crystal & space group & system & functional & remark & result \\
\hline
the reaction Cu(cod)* + O* → Cu(cyclo[CH2CH2CHCHCH2CHCHCH])* + OH* on Cu(111) & - & cod: 1,5-cyclooctadiene & harmonic transition-state theory on rev-vdW-DF2 & this method missed its lab check on barriers; a lower minimum lies just before the saddle & log10 of the forward rate constant in s⁻¹ (200 °C, per site at unit coverages) 7.4; log10 of the forward rate constant in s⁻¹ (300 °C, per site at unit coverages) 8.3; log10 of the forward rate constant in s⁻¹ (400 °C, per site at unit coverages) 9.0 \\
Mo(100) surface carrying 5.1 adsorbed fluorine atoms per nm², with no termination before adsorption & - & 0.79 nm² cell & r2SCAN+rVV10 & from a provisional projection; r2SCAN+rVV10's magnetism here may be an artefact & mean F-Mo ICOHP (added F bonded to 2 Mo) -2.70 eV; mean F-Mo bond order ICOBI (added F bonded to 2 Mo) 0.30 \\
amorphous Si$_3$N$_4$ with 4.3 NH$_2$ and 4.3 NH per 100 Å² of surface & - & reaction N-H* + SiH(NMe2)3 → N-Si(NMe2)3* + H2 (SiH(NMe2)3 = tris(dimethylamino)silane), 1.16 nm² cell, gas at 10 Pa & transition-state theory on HSE06-D3(BJ)//r2SCAN+rVV10 & r2SCAN+rVV10 missed its lab check on sticking probabilities; its edge-sharing tetrahedra may be unusually reactive; one patch of a glass that a learned potential made; the adsorbed and transition states count from slightly different forms of the surface; the slab has a lower form; with estimated vibrations & log10 of the rate constant of the reaction from the adsorbed state in s⁻¹ (250 °C) -5.5 \\
F in place of one Si atom 0.6 Å below the Si-terminated hexagonal MoSi2(10-11) surface & - & F relaxes off the site & rev-vdW-DF2 & this method missed its lab check on pure metals; metastable, as a structure with a displaced host atom lies over 1 eV lower & substitution energy (F taken from gaseous HF minus ½ H2, Si returned to solid Si) 0.33 eV; segregation energy (from the like site 4.5 Å deep, negative if this site is favored) -2.88 eV \\
gaseous ScCl3(NHMe2) & - & name: trichloro(dimethylamine)scandium & ωB97M-V without VV10//ωB97X-D3(BJ) & - & dipole moment 5.94 D \\
H$_2$ adsorbed on the (131) surface of C54-phase TiSi$_2$ with mixed Si/Ti termination (lattice parameters a < b < c) & - & - & RPBE//rev-vdW-DF2 & the same calculation in rev-vdW-DF2 missed its lab check on binding energies & harmonic free energy of adsorption at 10 Pa (200 °C) 0.74 eV; harmonic free energy of adsorption at 10 Pa (300 °C) 0.92 eV; harmonic free energy of adsorption at 10 Pa (400 °C) 1.10 eV \\
hydrogenated amorphous silicon carbonitride (a-SiCN:H, 21 at.% H, Si$_{46}$N$_{32}$C$_{26}$H$_{28}$ cell) & - & reaction Si-N + H2O → Si-OH + H-N of one molecule with one Si-N bond, at one 1.81 Å bond picked as typical, with the attacked Si bonded to 3 N and 1 C, and the leaving N to 3 Si at angles of 113° and 121° to the bond & r2SCAN+rVV10 & the glass is a bond-switching model; other bonds change too; this glass's gap and easiest reactions may be those of defects; the highest of 2 saddles; rough, as the saddle's unstable mode wasn't resolved & zero-point correction to the transition-state energy (relative to the free gas and the empty glass) 0.11 eV \\
adsorbed COH on Rh(111) & - & - & rev-vdW-DF2 & - & net Bader charge on the adsorbate -0.18 e; work function change on adsorption (one adsorbate per 1.01 nm²) -0.33 eV; highest harmonic wavenumber of the adsorbate 3544 cm-1 \\
amorphous indium-gallium oxide (3:1 In:Ga) & - & O atom (neighbours Ga at 1.89 Å (which has 3 O), In at 2.17 Å (5 O), In at 2.24 Å (6 O), In at 2.26 Å (6 O); 2.8 Å from the defect) at an O vacancy (charge +1; the missing O was bonded to 2 In and 2 Ga; nearest metals Ga at 1.8 Å, Ga at 2.2 Å, In at 2.5 Å, In at 2.6 Å and In at 3.6 Å) & HSE06 on r2SCAN geometries & not checked against measurements; a learned potential made the glass; it may ionize in a larger cell; this form is never the stable one in HSE06 & isotropic ¹⁷O hyperfine coupling -59.6 MHz; principal ¹⁷O hyperfine value (smallest in size) -52.1 MHz; principal ¹⁷O hyperfine value (middle in size) -52.3 MHz; principal ¹⁷O hyperfine value (largest in size) -74.4 MHz \\
TiN & Fm-3m & randomly placed Al atoms on Ti sites, 12.0 per 100 lattice sites, or 24% of the Ti sites & DFT-PBEsol & - & shortest distance from Al to the nearest Al 2.86 Å; shortest distance from Al to the nearest Ti 2.92 Å; shortest distance from Al to the nearest N 1.99 Å; shortest distance from Ti to the nearest Ti 2.86 Å; shortest distance from Ti to the nearest N 2.02 Å; shortest distance from N to the nearest N 2.76 Å \\
parallel-plate capacitor of wurtzite-type AlN(0001) with both V(110) plates grounded & - & 8 cation planes thick, bcc V strained to fit the film, abrupt single-domain model, at the interface that the polarization points away from & r2SCAN+rVV10 & not checked against measurements & areal density of contacts from the film's N to the electrode's V 24.0 per nm²; shortest length of contacts from the film's N to the electrode's V 1.97 Å; mean length of contacts from the film's N to the electrode's V 2.26 Å; areal density of contacts from the film's Al to the electrode's V 31.5 per nm²; shortest length of contacts from the film's Al to the electrode's V 2.63 Å; mean length of contacts from the film's Al to the electrode's V 2.94 Å \\
methylated silica glass (SiCOH) with three Si atoms per methyl group (simulation cell Si$_{30}$C$_{10}$O$_{55}$H$_{30}$) & - & reaction Si-CH3 + HF → Si-F + CH4 of one molecule with one Si-CH3 bond, at one 1.84 Å bond picked for a low transition state, with the attacked Si bonded to 3 O and 1 C, and the leaving C to 3 H and 1 Si at angles of 110°, 111° and 112° to the bond, at the transition state & r2SCAN+rVV10 & the glass is a bond-switching model & Bader charge of the attacked Si 3.20 e; Bader charge of the leaving C -0.74 e; Bader charge of the molecule's F -0.79 e; Bader charge of the transferred H 0.47 e \\
the reaction CH2N* → HCN* + H* on Ru(10-15) & - & - & rev-vdW-DF2 & - & C-H distance in the transition state (breaking bond) 1.59 Å; magnitude of the transition state's imaginary frequency (rigid slab) 828 cm-1; net Bader charge on the adsorbate in the transition state -0.91 e; zero-point correction to the forward barrier -0.10 eV \\
gas-phase reaction Al(N(CH3)2)F2 → AlHF2 + CH3NCH2 & - & - & PBE0-D3(BJ) & - & magnitude of the transition state's imaginary frequency 585 cm-1; C-H distance in the transition state (breaking bond) 1.748 Å; Al-N distance in the transition state (breaking bond) 1.922 Å; Al-H distance in the transition state (forming bond) 1.701 Å \\
Ag adatom on free-standing monolayer h-BN & - & - & rev-vdW-DF2 & - & most stable charge with Fermi level in mid gap 0.00 e \\
thermal ALD of Al3Sc on Al/Sc-terminated Al3Sc(111) from Sc(Me-amd)3, then Al(CH3)2Cl, then H2 & - & doses: 10 Pa for 2 s then 100 Pa for 10 s then 100 Pa for 10 s, with 5 s purges, Me-amd: N,N'-dimethylacetamidinate & a mean-field microkinetic model on rev-vdW-DF2 (worse than guessing on published processes) & this model missed its lab check; the precursor already loosens a ligand as it lands; the model has no sink for the precursor's carbon, so any that stays limits growth; saturation is unsure, as dense layers rebuild the surface; the cycles deposit an excess of the co-reactant's metal, with solid AlN favoured; the co-reactant alone keeps depositing its own metal & net Al growth per cycle (400 °C) 7.8 atoms/nm²; net Sc growth per cycle (400 °C) 0.019 atoms/nm² \\
gas-phase dissociative electron attachment e⁻ + Ir(acac)(C4H6) → Ir(C4H6) + acac⁻ & - & acac: acetylacetonato, ligand: butadiene & ωB97M-V//ωB97X-D3(BJ) & not checked against measurements & thermochemical threshold energy at 0 K 2.48 eV \\
rhombohedral YOF & R-3m & Mo on Y's site & DFT (r2SCAN) & the spin is unsure & local moment on the Mo atom (charge -3, in its PAW sphere) 1.72 μB \\
bare Ir(111) & - & F atom (bonded to Ir of the surface) of the adsorbed product of the step MoF6 → MoF5* + F*, coverage 0.98 per nm² & RPBE ΔSCF on r2SCAN+rVV10 geometries & its lab check passed, but had no case like this; the product may have lower forms & core-level F 1s binding energy (from the Fermi level, calibrated to one measured line) 681.83 eV \\
bixbyite In$_2$O$_3$ & - & Li$_{\mathrm{In}}$ center, charge -1, spin 1/2, on the In site with 6 O at a mean 2.19 Å, about C1 symmetry, nucleus: O with 3 In at 2.17 to 2.28 Å, with the most spin & r2SCAN on HSE06 geometries & this charge is never the stable one; in a test radical the isotropic part was over 25% off the all-electron value & isotropic ¹⁷O hyperfine coupling a -90.9 MHz; axial ¹⁷O hyperfine coupling b (A∥ = a + 2b) -113 MHz \\
(10-10)-plane 180° domain wall of wz-CdSe & - & the zigzag inversion boundary IDB*, at +3% biaxial strain across the polar axis & HSE06 on r2SCAN+rVV10 geometries & not checked against measurements; small changes of the gap are unreliable & computed band gap (of a single domain, on the supercell's k-mesh) 1.37 eV; computed band gap (with the walls, on the supercell's k-mesh) 1.37 eV; valence band edge relative to a single domain's 0.02 eV; conduction band edge relative to a single domain's 0.02 eV \\
exit-channel complex of the gas-phase MoOF$_4$ + SiH$_2$Cl$_2$ → MoOClF$_3$ + SiH$_2$ClF ligand exchange & - & singlet & ωB97M-V//ωB97X-D3(BJ) & not checked against measurements & enthalpy at 298 K relative to the separated reactants -53.7 kJ/mol \\
polar orthorhombic (Pca21) HfO$_2$ & - & (111) film at +1% biaxial strain, lowest unconstrained path found for polarization reversal in 32 formula units & HSE06 on r2SCAN+rVV10 geometries & not checked against measurements & switching barrier 70.0 meV per formula unit \\
B31 NiSi & - & Mo$_{\mathrm{Ni}}$–V$_{\mathrm{Ni}}$ complex, in the lowest form on its migration path & RPBE & a rival form or path lies close; not checked against measurements & relaxation volume 1.8 Å³ \\